DFT results

crystal & system & theory & bond length from V to the ligand's carboxyl O [Å] & bond length from V to oxo [Å] & shortest bond length from V to hydroxide [Å] & longest bond length from V to hydroxide [Å] & shortest bond length from V to water [Å] & longest bond length from V to water [Å] \\
\hline
[VO(C$_2$H$_5$NO$_2$)(OH)$_2$(H$_2$O)$_2$]⁺(aq) & distorted octahedral, singlet, ligand bound by 1 carboxyl O, protonated at amine N; ligand, in any protonation state: glycinate & B3LYP-D4/C-PCM with no outer waters & 2.000 & 1.568 & 1.787 & 1.807 & 2.200 & 2.350 \\